Calculated properties

Within r2SCAN+rVV10, the band of the O-H stretch of hydrogen-bonded OH bonded to Si (one mode per cell) at the reacting site before the step B-O-H* + Hf(NMe2)4 → B-O-Hf(NMe2)3* + HNMe2 (earlier: BCl3 binds at O-H and loses Cl as HCl, then H2O replaces the grafted group's Cl with OH, releasing HCl (twice)) on (101) surface of α-cristobalite SiO2 with 4.9 Q³ silanols/nm² (1.6 nm² per periodic cell) is found to have a mean length of the stretching bonds of 0.970 Å, a Cartesian force constant between the bond's two atoms (along the bond) of 44.6 eV/Å² and a hydrogen-bond length from H to O of 1.81 Å.